Computed values

Formula  Space group  Theory  Result
cubic GaHfRh2  Fm-3m, no. 225  r²SCAN  permittivity at 633 nm (ε1) 9.4; permittivity at 633 nm (ε2) 18
YScMg4  F-43m  r²SCAN  net magnetic moment 0.15 μB per atom
orthorhombic Pt3Pd2Mn3  Cmmm, no. 65  r²SCAN  magnetisation 0.40 T; spin polarisation at Fermi level -20 %
orthorhombic Sn3Au2Sr2  Cmcm, no. 63  r²SCAN  mean Bader basin volume (Sr) 20.2 Å³; mean Bader basin volume (Au) 27.6 Å³; mean Bader basin volume (Sn) 31.6 Å³
rhombohedral TaLiTeO6  R3, no. 146  r2SCAN shifted to the HSE06 gap  refractive index at 589 nm (across c) 2.05; refractive index at 589 nm (along c) 2.07
YHf3Rh4  R-3m  r²SCAN  absorption of a small sphere in water (400 to 700 nm) 18 μm²/μm³; absorption of a small sphere in water (700 to 1350 nm) 5.3 μm²/μm³
rhombohedral SnMnK2I6  R-3, no. 148  r2SCAN+U+rVV10  mean Bader charge (K) 0.85 e; mean Bader charge (Mn) 1.22 e; mean Bader charge (Sn) 1.00 e; mean Bader charge (I) -0.65 e
monoclinic Ga3Pd9Sr  C2/m, no. 12  r²SCAN  interband ε2 (0.5 eV) 74; interband ε2 (0.75 eV) 42; interband ε2 (1 eV) 30; interband ε2 (1.25 eV) 27; interband ε2 (1.5 eV) 25; interband ε2 (2 eV) 18
ZnNi2O4  I41/a  r2SCAN+U  formation energy -1.22 eV per atom
orthorhombic CrTiO4H  Pmc21, no. 26  r2SCAN+U  volume 9.7 Å³ per atom
LaPdAuSn  P-3m1  r²SCAN  field gradient Vzz (La) -1.95 ×10²¹ V/m²; field gradient's asymmetry (La) 0.00; quadrupole coupling size (La) 9.70 MHz; highest NQR line (La) 2.08 MHz; field gradient Vzz (Pd) 5.16 ×10²¹ V/m²; field gradient's asymmetry (Pd) 0.00
orthorhombic Pd3LaSi  Imma, no. 74  r²SCAN  reflectance (450 nm) 49 %; reflectance (550 nm) 53 %; reflectance (633 nm) 55 %; reflectance (650 nm) 56 %
orthorhombic CuYPbSe3  Cmcm, no. 63  r2SCAN shifted to the HSE06 gap + SOC  refractive index at 589 nm (along a) 4.18; refractive index at 589 nm (along b) 4.03; refractive index at 589 nm (along c) 3.79
LaMg4Cu2  Cmmm  r²SCAN  mean Bader charge (La) 1.43 e; mean Bader charge (Mg) 0.80 e; mean Bader charge (Cu) -2.31 e
tetragonal CuIr3Y2Ge4  P-4m2, no. 115  r²SCAN  width of hyperbolic range 0.00 eV; mean interband ε2 from 800 to 2500 nm 44
hexagonal LaK3Si2O7  P63/mmc, no. 194  r²SCAN  nearest neighbours (Si–O) 1.62 Å; nearest neighbours (La–O) 2.39 Å; nearest neighbours (K–O) 2.87 Å
rhombohedral Tl2LiSbO6  R3, no. 146  r²SCAN  energy above hull 29 meV/atom; cohesive energy 3.82 eV/atom; density 8.43 g/cm³; formation energy with spin-orbit coupling -1.266 eV/atom
orthorhombic Al5Ru6Ti  Cmmm, no. 65  r²SCAN  volume 13.5 Å³ per atom
tetragonal Bi2NbTi5  I4/mmm, no. 139  r²SCAN  log moment slope with log volume 5.49; hydrostatic bulk modulus 114 GPa
ThRu4As12  Im-3  r²SCAN  energy above hull 0.0 meV/atom; cohesive energy 4.41 eV/atom; density 8.21 g/cm³; formation energy with spin-orbit coupling -0.549 eV/atom
triclinic TlCsSb  P-1, no. 2  HSE06  theoretical band gap 0.15 eV
hexagonal PbAgNd  P63mc, no. 186  r²SCAN  interband ε2 (0.5 eV) 4.0; interband ε2 (0.75 eV) 15; interband ε2 (1 eV) 23; interband ε2 (1.25 eV) 19; interband ε2 (1.5 eV) 21; interband ε2 (2 eV) 27
Ba2Al2Sn5  P4/mmm  r²SCAN  mean Bader charge (Ba) 1.15 e; mean Bader charge (Al) 0.29 e; mean Bader charge (Sn) -0.58 e
MnGa2S4  Pm  r²SCAN  hole mass (along b) 0.42 m_e; hole mass (at 2° from the normal to the bc plane) 5.3 m_e; hole mass (at 2° from c) 11 m_e